CdHg4Se2STe2 (Cm) by optB88-vdW (remark: doubtful: it includes the strain energy of another functional's geometry) → ΔE_mix vs. Cm CdHg4Se3Te2 and Cm CdHg4S3Te2 2.319 meV per atom